First-principles data

PBEsol predicts that the (0001) surface of MnPt3 (P63/mmc) (6.7 Å film) (remark: doubtful) has a spin polarisation in the vicinity of the Fermi level of -0.78 %.

r²SCAN predicts that the tetragonal RhCo<sub>2</sub>Ni<sub>2</sub>Al<sub>5</sub> (110) surface (P4/mmm) (6.1 Å film) (remark: doubtful) has a spin polarisation in the vicinity of the Fermi level of 11.34 %.